Computed values

intermetallic TaFeIrGa (F-43m) / DFT (r2SCAN) / interband imaginary permittivity ε″ at 3 eV: 22 / interband imaginary permittivity ε″ at 5 eV: 14
sodium holmium palladium oxide (NaHoPd6O8) (Pm-3) / DFT (r2SCAN) / interband imaginary permittivity ε″ at 3 eV: 9.7 / interband imaginary permittivity ε″ at 5 eV: 3.2
calcium palladium boride (CaPd3B) (Cmcm) / DFT (r2SCAN) / interband imaginary permittivity ε″ at 3 eV: 7.7 / interband imaginary permittivity ε″ at 5 eV: 4.0
SrRuZnP (P4/nmm) / DFT (r2SCAN) / interband imaginary permittivity ε″ at 3 eV: 7.5 / interband imaginary permittivity ε″ at 5 eV: 5.6
intermetallic RuCuZn6 (Cmmm) / DFT (r2SCAN) / interband imaginary permittivity ε″ at 3 eV: 20 / interband imaginary permittivity ε″ at 5 eV: 10
intermetallic Ni2Cu2Ga (C2/m) / DFT (r2SCAN) / interband imaginary permittivity ε″ at 3 eV: 9.9 / interband imaginary permittivity ε″ at 5 eV: 8.3
intermetallic ScZrCu4Al2 (P4/mmm) / DFT (r2SCAN) / interband imaginary permittivity ε″ at 3 eV: 11 / interband imaginary permittivity ε″ at 5 eV: 11
Y3Mg3Cu2Ga (P-62m) / DFT (r2SCAN) / interband imaginary permittivity ε″ at 0.5 eV: 73 / interband imaginary permittivity ε″ at 0.75 eV: 41 / interband imaginary permittivity ε″ at 1 eV: 31 / interband imaginary permittivity ε″ at 1.25 eV: 29 / interband imaginary permittivity ε″ at 1.5 eV: 23 / interband imaginary permittivity ε″ at 2 eV: 20
intermetallic Y4MgAuZn2 (R-3m) / DFT (r2SCAN) / interband imaginary permittivity ε″ at 3 eV: 9.6 / interband imaginary permittivity ε″ at 5 eV: 4.5
scandium selenide (Sc2Se) (C2/m) / DFT (r2SCAN) / interband imaginary permittivity ε″ at 0.5 eV: 39 / interband imaginary permittivity ε″ at 0.75 eV: 30 / interband imaginary permittivity ε″ at 1 eV: 22 / interband imaginary permittivity ε″ at 1.25 eV: 13 / interband imaginary permittivity ε″ at 1.5 eV: 12 / interband imaginary permittivity ε″ at 2 eV: 13
potassium copper cobalt selenide (KCuCoSe3) (P2_1/m) / DFT (r2SCAN) / interband imaginary permittivity ε″ at 3 eV: 4.5 / interband imaginary permittivity ε″ at 5 eV: 5.2
intermetallic Pt12AgSn3 (P4/mmm) / DFT (r2SCAN) / interband imaginary permittivity ε″ at 3 eV: 16 / interband imaginary permittivity ε″ at 5 eV: 6.3
nickel gallium germanide (Ni2Ga2Ge) (P-3m1) / DFT (r2SCAN) / interband imaginary permittivity ε″ at 3 eV: 13 / interband imaginary permittivity ε″ at 5 eV: 13
barium yttrium selenide (BaYSe2) (R3m) / r2SCAN+rVV10 / interband imaginary permittivity ε″ at 0.5 eV: 1.4 / interband imaginary permittivity ε″ at 0.75 eV: 17 / interband imaginary permittivity ε″ at 1 eV: 10 / interband imaginary permittivity ε″ at 1.25 eV: 5.7 / interband imaginary permittivity ε″ at 1.5 eV: 3.3 / interband imaginary permittivity ε″ at 2 eV: 1.3
platinum zirconium silicide (Pt2ZrSi) (Cmcm) / DFT (r2SCAN) / interband imaginary permittivity ε″ at 0.5 eV: 18 / interband imaginary permittivity ε″ at 0.75 eV: 15 / interband imaginary permittivity ε″ at 1 eV: 14 / interband imaginary permittivity ε″ at 1.25 eV: 14 / interband imaginary permittivity ε″ at 1.5 eV: 16 / interband imaginary permittivity ε″ at 2 eV: 24
barium copper silicide (Ba3Cu4Si2) (C2/m) / DFT (r2SCAN) / interband imaginary permittivity ε″ at 0.5 eV: 46 / interband imaginary permittivity ε″ at 0.75 eV: 25 / interband imaginary permittivity ε″ at 1 eV: 18 / interband imaginary permittivity ε″ at 1.25 eV: 22 / interband imaginary permittivity ε″ at 1.5 eV: 18 / interband imaginary permittivity ε″ at 2 eV: 13